First-principles data

Q: What does transition-state theory on rev-vdW-DF2//r2SCAN+rVV10 give for the reaction Mo(CO)6 → Mo(CO)5* + CO at a full inhibitor layer of octylphosphonic acid (bound by OctPO3H2 + OH* → PC8H18O3* + H2O; 4.1 per nm²), less one molecule per cell, on amorphous SiO2 with 4.1 OH per nm² (1.45 nm² cell, gas at 10 Pa) (remark: not checked against measurements; an unconfirmed saddle; one patch of a glass that a learned potential made; the reference layer relaxed to a lower form; the separated products may be too high; the slab has a lower form; with estimated vibrations)?
A: The log10 of the net turnover frequency in s⁻¹ at 150 °C, neglecting competing reactions is -21.2, the log10 of the net turnover frequency in s⁻¹ at 250 °C, neglecting competing reactions is -17.3 and the log10 of the net turnover frequency in s⁻¹ at 350 °C, neglecting competing reactions is -14.6.

Q: What does optB88-vdW//r2SCAN+rVV10 give for the reaction O-[C4H12NSi]* + MoO2Cl2 → O-MoOCl2(O[C4H12NSi])* at a full inhibitor layer of bis(dimethylamino)dimethylsilane (bound by SiMe2(NMe2)2 + H* → SiC4H12N* + C2H7N; 1.7 per nm²) on amorphous HfO2 with 6.7 OH per nm² (1.19 nm² cell) (remark: not checked against measurements; an unconfirmed saddle; one patch of a glass that a learned potential made)?
A: The ETS relative to the separated reactants is 0.72 eV and the transition-state energy relative to the adsorbed state is 2.37 eV.

Q: What does transition-state theory on rev-vdW-DF2//r2SCAN+rVV10 give for the reaction AlCl3 → AlCl2* + Cl* at a full inhibitor layer of butanethiol (bound by BuSH → C4H9S* + ½ H2; 6.1 per nm²), less one molecule per cell, on bare W(110) slab (1.48 nm² slab cell, gas phase at 10 Pa) (remark: not checked against measurements; from a constrained structure, not a true saddle; the inhibitors move aside, over an unknown barrier; the rate leaves out the wait in a deeper state, so may be far too fast; the reference layer relaxed to a lower form; the top may be a constrained point on the way into the layer; with estimated vibrations)?
A: The log10 of the net turnover frequency in s⁻¹ at 150 °C, neglecting competing reactions is -7.3, the log10 of the net turnover frequency in s⁻¹ at 250 °C, neglecting competing reactions is -5.9 and the log10 of the net turnover frequency in s⁻¹ at 350 °C, neglecting competing reactions is -4.9.

Task: estimate the transition-state theory on r2SCAN+rVV10 result for the reaction C3H7O* + H2O → iPrOH + OH* at a full inhibitor layer of isopropanol (bound by iPrOH → C3H7O* + ½ H2; 3.8 per nm²) on bare Ru(0001) (1.57 nm² cell, gas at 10 Pa) (remark: this method missed its lab check on layers' densities and losses; a lower path may exist; a structure isn't fully relaxed).
Answer: log10 of the rate constant of the reverse reaction in s⁻¹ at 250 °C 10.4 and log10 of the reactive sticking probability at 250 °C -4.4

Q: What does transition-state theory on optB88-vdW//r2SCAN+rVV10 give for the reaction [C7H5O2]* + HfCl4 → Cl* + [C7H5O2]HfCl3* at a full inhibitor layer of benzoic acid (bound by PhCOOH → C7H5O2* + ½ H2; 5.4 per nm²), less one molecule per cell, on bare Cu(111) (1.48 nm² cell, gas at 10 Pa) (remark: not checked against measurements; from a constrained structure, not a true saddle; the top may be a constrained point on the way into the layer; with estimated vibrations)?
A: The Arrhenius activation energy for reaction from the adsorbed state (250 °C) is 1.10 eV, the log10(k/s⁻¹) from the adsorbed state at 250 °C is 2.5, the log10 of the rate constant of the reverse reaction in s⁻¹ at 250 °C is -2.3 and the log10 of the reactive sticking probability at 250 °C is -10.6.

Task: estimate the transition-state theory on r2SCAN+rVV10 result for trimethylindium adsorbed on a full inhibitor layer of aniline (bound by aniline → C6H6N* + ½ H2; 4.5 per nm²) on bare (100) face of TiN (1.78 nm² slab cell, gas phase at 10 Pa) (remark: not checked against measurements; with estimated vibrations).
Answer: log10 θ_mol,eq (fractional, non-reactive) at 250 °C -7.5

Q: What does transition-state theory on optB88-vdW//r2SCAN+rVV10 give for the reaction Ru(CO)3(tmm·H)* + H2 → RuH(CO)3(tmm·H)* + H* (with that H on an atom that held the fragment) on amorphous MoO3 with 4.1 OH per nm² (a model of molybdenum's native oxide), carrying the product of O-H* + Ru(tmm)(CO)3 → O-Ru(CO)3(tmm·H)* (1.46 nm² cell, gas at 10 Pa) (remark: not checked against measurements; a lower path may exist; one patch of a glass that a learned potential made; the path was followed in a higher electronic state; the product can fall back, so it assumes a further step that takes 1 s; with estimated vibrations)?
A: The log10 of the net turnover frequency in s⁻¹ at 150 °C, neglecting competing reactions is -22.1, the log10 of the net turnover frequency in s⁻¹ at 250 °C, neglecting competing reactions is -20.1, the log10 of the net turnover frequency in s⁻¹ at 350 °C, neglecting competing reactions is -18.7 and the log10 of the net turnover frequency in s⁻¹ at 450 °C, neglecting competing reactions is -17.7.

Q: What does rev-vdW-DF2//r2SCAN+rVV10 give for MoO2Cl2 adsorbed on a full inhibitor layer of butanoic acid (bound by nPrCOOH + OH* → C4H7O2* + H2O; 4.5 per nm²), less one molecule per cell, on amorphous Al2O3 with 7.2 OH/nm² (surface cell area 1.11 nm²) (remark: not checked against measurements; one patch of a glass that a learned potential made; the reference layer relaxed to a lower form; the slab has a lower form)?
A: The molecular ΔE_ads (negative for binding) is -1.02 eV.

Task: estimate the rev-vdW-DF2//r2SCAN+rVV10 result for the reaction [C8H18O3P]* + Ru(tmm)(CO)3 → [C8H18O3P]Ru(tmm)(CO)2* + CO (Ru(tmm)(CO)3 = tricarbonyl(trimethylenemethane)ruthenium) at a full inhibitor layer of octylphosphonic acid (bound by OctPO3H2 + NH2* → PC8H18O3* + NH3; 4.3 per nm²), less one molecule per cell, on amorphous Si3N4 with 4.3×10¹⁴ cm⁻² NH2 and 4.3×10¹⁴ cm⁻² NH (surface cell area 1.16 nm²) (remark: not checked against measurements; a lower path may exist; a structure isn't fully relaxed; energies may be too low, as the slab itself rearranged; from a constrained structure, not a true saddle; its edge-sharing tetrahedra may be unusually reactive; one patch of a glass that a learned potential made; the reference layer relaxed to a lower form; the slab has a lower form).
Answer: ETS relative to the separated reactants 4.69 eV and transition-state energy relative to the adsorbed state 5.33 eV